Calculated properties

| Crystal | Space group | System | Functional | Remark | Result | expt. |
|---|---|---|---|---|---|---|
| RbKCdSn | Amm2 | - | SOGGA | - | enthalpy of formation -0.2 eV/atom | - |
| VTe4 | P4/nbm, No. 125 | 2D sheet, 2 ML | r2SCAN+D3(BJ) | - | energy of cleavage 0.4 J/m^2 | - |
| Al2AgZr2 | P4/mbm, No. 127 | - | SevenNet-l3i5 (machine-learned potential) | doubtful: it relaxed to a cell whose proportions differ from the given one's by over 8% | B_0 93 GPa | - |
| LiMgCl2Br | P21/m | neutral Li vacancy, 30-atom cell | PBEsol | doubtful | net spin magnetisation per cell 0.146 μ_B; maximum site-projected spin moment 0.138 μ_B | - |
| Ir3Ru | C2/m, No. 12 | Au-for-Ir substitution (Au_Ir) (site 3 of 3), 1 of 24 replaced | HSE06 | - | substitutional energy 1.6 eV | - |
| La2GdO3 | P-3m1, No. 164 | - | r²SCAN | - | aggregate shear-wave velocity V_S 2.958 km s⁻¹; Debye temperature from elastic constants 387.3 K | - |
| Sn3Si3CGe5 | Cm, No. 8 | neutral antisite Sn on the Si sublattice (Sn_Si) (site 1 of 3), 36-atom host supercell | r²SCAN | - | max. displacement of host atoms 0.214 Å | - |
| AlPt3Ca2Si4 | C222, No. 21 | - | OFR2 | - | electronic density of states near the Fermi level (within about 0.4 eV) 0.355 states/eV per atom | - |
| GaIn2BNP3 | P1, No. 1 | - | PBEsol+D3(BJ) | doubtful: it includes the strain energy of another functional's geometry | alloy formation enthalpy from the Cm parent compounds Ga3BNP3 and In3BNP3 -8.099 meV atom⁻¹ | - |
| (001)-oriented Pd8Pt surface | I4/mmm, No. 139 | film 7.8 angstroms in thickness | PBEsol | - | calculated energy band gap 0.0 eV | - |
| Pb7SSe4Te2 | C2/m, No. 12 | neutral Li at an interstitial site (Li_i), 42-atom host supercell | AM05 | - | calculated largest gap near E_F 0.464 eV; calculated electronic gap between occupied and empty levels 0.000 eV | - |
| KH<sub>3</sub>O<sub>2</sub> | P2<sub>1</sub>/c | Rb dopant on a K site, substitution level 1/8 | r²SCAN | - | substitutional energy 0.1 eV | - |
| In2SeS | P6_3mc, No. 186 | 2D sheet, 1 layer thick | HSE06+D3 | - | electron band mass 0.22 m₀ | - |
| (110)-oriented AlGaGe surface | F-43m, No. 216 | film 8.8 angstroms in thickness | r²SCAN | doubtful | workfunction 4.4 eV | - |
| Co5Rh2Ru3 | P3m1, No. 156 | - | r²SCAN | - | electronic density of states near the Fermi level (within about 0.4 eV) 1.082 states/eV per atom; spin polarization near E_F -11.72 %; maximum site-projected spin moment 2.052 μ_B | - |
| Cu2In3TlCl4Br4 | Amm2, No. 38 | - | PBEsol | doubtful: the cell and its end members may not have kept one structure | alloy formation enthalpy from the I4/mmm parent compounds Tl2CuCl2Br2 and In2CuCl2Br2 -1.612 meV atom⁻¹ | - |
| Bi2MgSr2 | Cmc2_1, No. 36 | - | HISS | - | calculated energy band gap 1.2 eV | - |
| K3SeO4F | I4/mcm, No. 140 | H-for-F substitution (H_F), 1 of 4 replaced | HSE06 | - | calculated largest gap near E_F 4.111 eV; calculated electronic gap between occupied and empty levels 4.111 eV | - |
| wurtz-kesterite SnZnLi2Se4 | - | Te-for-Se substitution (Te_Se) (site 2 of 4), 1 of 16 replaced | HSE06 | - | calculated largest gap near E_F 2.497 eV; calculated electronic gap between occupied and empty levels 2.497 eV | undoped SnZnLi2Se4 (monoclinic, Pc): band gap = 2.0 eV |
| MgB7 | Imma, No. 74 | Y-for-Mg substitution (Y_Mg) (12-fold site), 1 of 4 replaced | PBEsol | - | substitutional energy 0.7 eV | - |
| Cr2VScO6 | R3, No. 146 | neutral H at an interstitial site (H_i), 40-atom host supercell | PBEsol | - | electronic density of states near the Fermi level (within about 0.4 eV) 0.315 states/eV per atom; spin polarization near E_F -87.68 %; net spin magnetisation per cell 15 μ_B; maximum site-projected spin moment 2.321 μ_B | - |
| In3PAs2 | P2_1, No. 4 | Mg-for-In substitution (Mg_In) (site 2 of 3), 1 of 12 replaced | r²SCAN | - | lattice parameter along the a axis 4.232 Å; b 7.015 Å; lattice parameter c 11.27 Å; average nearest-neighbor distance at the 4-coordinate dopant site 2.570 Å; relative change in volume per atom -0.573 % | - |
| MnPd3Ga2 | P4/mmm | (110) surface, 4.4 Å film | PET-OMat-S (machine-learned potential) | - | γ_surf 0.9 J/m^2 | - |
| In4P2AsSb | P3m1, No. 156 | - | PBEsol | - | C44 21.05 GPa; Hill-averaged Poisson ratio 0.307; calculated Vickers hardness (empirical relation) 3.730 GPa; polycrystalline longitudinal sound velocity 4.098 km s⁻¹; aggregate shear-wave velocity V_S 2.164 km s⁻¹; Debye temperature from elastic constants 236.5 K | - |